First-principles data

With SCAN, we obtain for BaSrZrSnO₆ (I4̄) a mixing energy relative to Sr₂ZrSnO₆ and Ba₂ZrSnO₆ in the I4/m structure of 10.67 meV per atom.